Simulation summary

When the La-Sn compound La₄Sn₃ [R-3, No. 148] is calculated with HSE06, the density of states within about 0.4 eV of the Fermi level is 0.450 states/eV per atom.
We ran OFR2 on Sb2As2Te3 [Pm] (at 3 GPa) and found that its density of states within about 0.4 eV of the Fermi level is 0.190 states/eV per atom.
When tin lead germanide (SnPbGe₂) [Pmc2₁, No. 26] is calculated with BEEF-vdW, the density of states within about 0.4 eV of the Fermi level is 0.135 states/eV per atom.
We ran HISS on Zr₃Ni₄Ge₂Si₂ [Immm, No. 71] ((010)-plane biaxial strain: +2%) and found that its density of states within about 0.4 eV of the Fermi level is 0.259 states/eV per atom, its energy relative to the unstrained cell is 12.54 meV/atom and its mean in-plane stress, positive in tension is 6.638 GPa.
When MnGa2Al6 [P-62m] (P-62m order with 67% unlike pairs) is calculated with PBEsol (remark: not the ground state; doubtful), the density of states within about 0.4 eV of the Fermi level is 0.448 states/eV per atom and the energy relative to the P-62m order with 0% unlike pairs is 93.05 meV/atom.
We ran WC on Zr3NbAl2C2 [P-3m1] (P-3m1 order with 0% unlike pairs) and found that its density of states within about 0.4 eV of the Fermi level is 0.427 states/eV per atom.
We ran PBEsol on barium cobalt silver nitride (Ba₂CoAgN₂) [Pmmm, No. 47] and found that its density of states within about 0.4 eV of the Fermi level is 0.496 states/eV per atom and its largest spin moment on one atom is 0.896 μB.
We ran mBEEF on the Sr-Ir-Cu compound Sr₃Ir₇Cu₂ [R-3m, No. 166] (external pressure of 2.5 GPa) (remark: doubtful) and found that its density of states within about 0.4 eV of the Fermi level is 0.979 states/eV per atom.